Computed values

| Compound | System | Functional | Remark | Result |
|---|---|---|---|---|
| amorphous 1:4:1 indium-gallium-zinc oxide | O atom (bonded to 1 In and 2 Ga at 1.87 to 2.02 Å), defect-free, quenched sample 1 | DFT (r2SCAN) | such values missed their lab check; a learned potential made the glass | quadrupole coupling C_Q of ¹⁷O 7.09 MHz; field-gradient asymmetry η 0.19 |
| anatase TiO2 with 1 Mg for Ti and 2 F for O in 16 formula units | lowest arrangement found, stress-free, space group C2, the ideal anatase cell's axes a ≤ b | r²SCAN+rVV10 | not checked against measurements; includes local shifts around the defects | mean polar displacement of Ti along a 0.009 Å; mean polar displacement of Ti along b 0.009 Å; mean polar displacement of Ti along c 0.000 Å; ionic polarization from formal charges 2.4 μC/cm² |